Simulation summary

Within HSE06, YBiO2Se (Cmcm) (-1.2% biaxial strain in the (100) plane) is found to have a calculated smallest direct gap of 2.902 eV, a hole mass (harmonic mean over directions) of 0.566 m_e, an energy relative to the unstrained cell of 2.894 meV/atom and a mean in-plane stress, positive in tension of -2.193 GPa.